DFT results

Calculations on BaLaMg<sub>2</sub> [P4/mmm, No. 123] with GGA-PBEsol yield an enthalpy of formation of 0.0 eV/atom.

Calculations on Si2Te3 [P-31m] with DFT-LDA yield an enthalpy of formation of 0.0 eV/atom. Measurements on Si2Te3 (P-31c) find a formation enthalpy of -18.6 kcal/mol, or -0.161 eV/atom (298 K).

Calculations on ordered Hg<sub>0.8</sub>Zn<sub>0.2</sub>Se [R3m, No. 160] with r²SCAN yield an enthalpy of formation of -0.4 eV/atom.

With RPA@r²SCAN, we obtain for Sr2SiO4 [I4/mmm] an enthalpy of formation of -3.1 eV/atom. In experiments on Sr2SiO4 (Pnma), the formation enthalpy is -2270.5 kJ/mol, or -3.3617 eV/atom (298 K).

With r²SCAN+rVV10, we obtain for Ni<sub>4</sub>Bi<sub>3</sub>PTe<sub>4</sub> [P3m1, No. 156] an enthalpy of formation of -0.2 eV/atom.

With GGA-PBEsol, we obtain for rhombohedral LuInC₃N₆ [#146] an enthalpy of formation of -0.3 eV/atom.

With MACE-MPA-0 (machine-learned potential), we obtain for AgSc2In [Pmmm] an enthalpy of formation of -0.4 eV/atom.

With GGA-PBEsol, we obtain for PdNiB<sub>2</sub> [Pmn2<sub>1</sub>, No. 31] an enthalpy of formation of -0.2 eV/atom.

With GGA-PBEsol, we obtain for Co<sub>3</sub>PtAl<sub>4</sub> [R3, No. 146] an enthalpy of formation of -0.6 eV/atom.

With GGA-PBEsol, we obtain for Cs<sub>2</sub>H<sub>2</sub>FCl<sub>3</sub> [Fmm2, No. 42] an enthalpy of formation of -1.6 eV/atom.

With HSE, we obtain for PdNiGa<sub>2</sub> [P4/mmm, No. 123] (remark: doubtful: it includes the strain energy of another functional's geometry) an enthalpy of formation of -0.6 eV/atom.

Calculations on SrLuSb [I4/mmm, No. 139] with r²SCAN yield an enthalpy of formation of -0.9 eV/atom.

Calculations on CsRbAu<sub>2</sub>H<sub>6</sub> [I-4m2, No. 119] with BLYP yield an enthalpy of formation of -0.2 eV/atom.

Calculations on GaB<sub>3</sub>Sb<sub>3</sub>As [Pmm2, No. 25] with r²SCAN yield an enthalpy of formation of 0.2 eV/atom.

Calculations on MnZnSi [P4/nmm, No. 129] with HSE (remark: not the ground state; doubtful: the cell isn't fully relaxed) yield an enthalpy of formation of 0.0 eV/atom.

Calculations on Ta<sub>2</sub>WMoN<sub>4</sub> [P3m1, No. 156] with WC (remark: doubtful: it includes the strain energy of another functional's geometry) yield an enthalpy of formation of -1.1 eV/atom.

Calculations on AlGeSi<sub>6</sub> [R3, No. 146] with vdW-DF (remark: doubtful: it includes the strain energy of another functional's geometry) yield an enthalpy of formation of 0.2 eV/atom.

With GGA-PBEsol, we obtain for Y<sub>3</sub>NiLi<sub>2</sub>Al<sub>3</sub> [P-62m, No. 189] an enthalpy of formation of -0.3 eV/atom.

Calculations on SrNiAu<sub>2</sub> [R3m, No. 160] with LAK (remark: doubtful: it includes the strain energy of another functional's geometry) yield an enthalpy of formation of -0.3 eV/atom.

With LAK, we obtain for SiSe2 [I-42d] (remark: doubtful: it includes the strain energy of another functional's geometry) an enthalpy of formation of -0.5 eV/atom. Experimentally, SiSe2 (phase not stated) has a formation enthalpy of -177.6 kJ/mol (single crystal, 298.15 K, fluorine combustion calorimetry).

Calculations on B<sub>6</sub>P<sub>2</sub>AsSb<sub>3</sub> [P3m1, No. 156] with vdW-DF-cx (remark: doubtful: it includes the strain energy of another functional's geometry) yield an enthalpy of formation of 0.2 eV/atom.

Calculations on HfZr<sub>2</sub>Al [I4/mmm, No. 139] with r²SCAN yield an enthalpy of formation of -0.3 eV/atom.

With rVV10, we obtain for WVTe<sub>4</sub> [P-6m2, No. 187] an enthalpy of formation of -0.1 eV/atom.

Calculations on HfGeS<sub>2</sub> [R-3m, No. 166] with rev-vdW-DF2 yield an enthalpy of formation of -1.1 eV/atom.

With WC, we obtain for Ca<sub>3</sub>MgAsSe<sub>2</sub>Cl [Immm, No. 71] (remark: doubtful: it includes the strain energy of another functional's geometry) an enthalpy of formation of -1.7 eV/atom.

Calculations on YZrPt [P4/nmm, No. 129] with PET-OMat-S (machine-learned potential) yield an enthalpy of formation of -0.8 eV/atom.

With MACE-MPA-0 (machine-learned potential), we obtain for CdHg<sub>2</sub>ZnTe<sub>3</sub>S [Cm, No. 8] an enthalpy of formation of -0.3 eV/atom.

With OFR2, we obtain for W<sub>3</sub>Ta [Pm-3n, No. 223] an enthalpy of formation of 0.1 eV/atom.

With SCAN, we obtain for HfPt<sub>2</sub>O<sub>6</sub> [P-31m, No. 162] an enthalpy of formation of -1.7 eV/atom.

With LAK, we obtain for TiCu<sub>2</sub>Ga [F-43m, No. 216] an enthalpy of formation of -0.2 eV/atom.

Calculations on BaCaY<sub>4</sub>O<sub>8</sub> [F-43m, No. 216] with MACE-MPA-0 (machine-learned potential) yield an enthalpy of formation of -3.4 eV/atom.

Calculations on SrYGa [I4/mmm] with PET-OMAD-S (machine-learned potential) yield an enthalpy of formation of -0.3 eV/atom.